{"compound": "monoclinic zirconium(IV) oxide", "system": "vacant Zr site (VZr), charge -3, spin 1/2, about C1 symmetry, nucleus: Zr with 7 O at 2.06 to 2.28 Å, 4.08 Å from the atom with the most spin", "method": "DD-PBE0 on HSE06 geometries", "remark": "this charge is never the stable one; the isotropic part lacks core polarization", "axial ⁹¹Zr hyperfine coupling b (A∥ = a + 2b) [MHz]": -3.04}
{"compound": "hafnium zirconate", "space_group": "Pc", "system": "vacant O site adjacent to a vacant O site (VO–VO), polar orthorhombic phase, Hf and Zr in alternate (001) planes, charge -1, spin 1/2, on the O site with 2 Hf and 2 Zr at a mean 2.19 Å and the O site with 2 Hf and 2 Zr at a mean 2.19 Å, about C1 symmetry, nucleus: Zr with 6 O at 2.07 to 2.24 Å, 3.4 Å from the atom with the most spin", "method": "PBEsol on HSE06 geometries", "remark": "hardly checked against measurements for such a metal; this charge is never the stable one; the orbital term is left out, and may be large; the isotropic part lacks core polarization", "axial ⁹¹Zr hyperfine coupling b (A∥ = a + 2b) [MHz]": -2.36}